r²SCAN run on ferroelectric TaLiO3, Li-site Nb, 1/8 substitution (remark: doubtful) finished: highest spin moment of any atom = 0.892 μB
GGA-PBEsol run on (11-20) W2VCN2 surface in P-6m2, 5.7 Å thick finished: DOS near EF (about ±0.2 eV) = 0.540 states/eV per atom